Computed values

Crystal; Case; Functional; Remark; H(TS) − ΣH(isolated starting reactants) at 298 K for step 2 of 2 on the singlet path [kJ/mol]
gas-phase HBr activation by Mo(CO)5 through oxidative addition to yield MoHBr(CO)5; -; PBE0-D3(BJ)//ωB97X-D3(BJ); "the same calculation in ωB97M-V missed its lab check on activation energies; part of the path wasn't followed, so the barrier may be higher"; -39.4
gas-phase ligand exchange Ir(acac)(cod) + Al(CH3)3 → Ir(CH3)(cod) + Al(acac)(CH3)2; acac: acetylacetonate, cod: 1,5-cyclooctadiene; PBE0-D3(BJ)//ωB97X-D3(BJ); "not checked against measurements; a lower saddle may exist"; -91.0